First-principles data

| formula | space group | system | method | shear elastic modulus [GPa] | modulus of elasticity [GPa] |
|---|---|---|---|---|---|
| Li6BN2H3 | I4/mmm | - | r2SCAN | 24 | 60 |
| SrLa2Se4 | I-42d | - | r2SCAN | 31 | 80 |
| InAl2Cl5F2 | C2/m | - | r²SCAN+rVV10 | 19 | 45 |
| LaAlSi | I-4m2 | - | r2SCAN | 59 | 143 |
| TiCoP | Pnma | - | PBE | 131.5 | 327 |
| LaRuSiH | P4/nmm | - | r2SCAN | 61 | 150 |
| MnCoB | P4/mbm | treated as non-magnetic | r2SCAN | 140 | 368 |
| chalcopyrite-type NaPN2 | - | - | r2SCAN | 92.6 | 228 |
| Mg2Cu | Fddd | - | r2SCAN | 34 | 86 |
| HfZrSi2Se2 | P4/nmm | - | r2SCAN | 48 | 115 |
| Pd2AuBi | Fm-3m | - | r2SCAN | 22 | 62 |
| FeTiS2 | P21/m | - | PBE | 54 | 134 |
| YbBe2N2 | P-3m1 | - | r2SCAN | 151 | 353 |
| Cr2NH | P63/mmc | - | r2SCAN | 211 | 483 |
| ScMgIn | P3m1 | - | r2SCAN | 27 | 71 |
| HoThAsSe | P4/mmm | - | r2SCAN | 45.7 | 119 |